Calculated properties

## Rb3KZn2Ge2 (Pm, no. 6), Sr incorporated on the Rb sublattice (site 3 of 3), 1-in-12 replacement
MACE-MPA-0 (machine-learned potential) results
substitution energy: -0.31 eV

## Sc2BiSbTe6 (Pm)
rev-vdW-DF2 results
volume: 31.5 Å³ per atom

## La2InGe (Amm2, no. 38), neutral In on the La site (next to 3 Ge and 4 In), 28-atom simulation cell, with respect to the elemental phases
HSE results
remark: doubtful: it includes the strain energy of another functional's geometry
defect formation energy: 1.42 eV

## TaSn2SSe5 (P3m1, no. 156), Ga incorporated on the Sn sublattice (next to 6 Se), 1-in-8 replacement
optB88-vdW results
density of states within about 0.4 eV of the Fermi level: 0.310 states/eV per atom

## AgCd2AlSe4 (I-42m), neutral Al vacancy, 32-atom cell
HSE results
computed gap between filled and empty levels: 0.000 eV

## Na3Cu3P2Se8 (P1, no. 1)
HSE results
computed band gap: 2.08 eV

## MgYAu2(10-10) (P6_3/mmc, no. 194), 4.0 Å thick film
GGA-PBEsol results
density of states within about 0.2 eV of the Fermi level: 0.641 states/eV per atom

## Ag4Hg2Sn2Se3STe4 (Cm, no. 8)
GGA-PBEsol results
energy of mixing from Ag2HgSnSe2Te2 and Ag2HgSnS2Te2 in the Fmm2 structure: -0.227 meV/atom

## Ti4RhPd (P4/mmm), (101) surface, 11.6 Å film
HSE results
computed band gap: 0.00 eV

## D022 NbAl3, vanadium incorporated on the Al sublattice (site 2 of 2), 1-in-27 replacement
r²SCAN results
lattice constant a: 3.840 Å
lattice constant c: 8.583 Å
mean distance from the doped site to its 12 nearest neighbours: 2.800 Å
change in volume per atom: 0.387 %

## RbZnP(11-20) (P6_3/mmc, no. 194), 10.1 Å thick film
r²SCAN results
computed smallest direct gap: 1.540 eV

## Ni8CuAg5 (Amm2)
r²SCAN results
mean distance from Ag to its 12 nearest neighbours: 2.733 Å

## SrAu4ZnIn(100) (I-4m2, no. 119), 3.5 Å thick film
PET-OMAD-S (machine-learned potential) results
surface energy: 0.99 J/m²

## W2RhCo (I4/mmm, no. 139), Ru incorporated on the Co sublattice, 1-in-8 replacement
GGA-PBEsol results
density of states within about 0.4 eV of the Fermi level: 0.623 states/eV per atom

## MnAu6Ag2 (C2/m, no. 12)
GGA-PBEsol results
volume: 16.6 Å³ per atom

## ordered SnS0.5Se1.5 (Cm, no. 8), free-standing 2D crystal, 1 ML
HISS results
remark: doubtful
ionization potential: 6.88 eV